DFT results

Within rev-vdW-DF2//r2SCAN+rVV10, the reaction [C4H7O2]* + MoO2Cl2 → Cl* + [C4H7O2]MoO2Cl* at a full inhibitor layer of butanoic acid (bound by nPrCOOH + OH* → C4H7O2* + H2O; 4.5 per nm²) on a-Al2O3 with a surface OH coverage of 7.2 per nm² (lateral cell area: 1.11 nm²) (remark: not checked against measurements; in the adsorbed product the ligand only bridges to the surface; one patch of a glass that a learned potential made; the slab has a lower form) is found to have a reaction energy (from the separated reactants to the adsorbed products) of 0.64 eV.

Within optB88-vdW//rev-vdW-DF2, *Ir(CH2CHCH2) + *O → *Ir(CH2CCH2) + *OH on Ir(111) (remark: this method puts whole depositions too far uphill) is found to have a reaction energy (each species adsorbed separately) of 0.67 eV.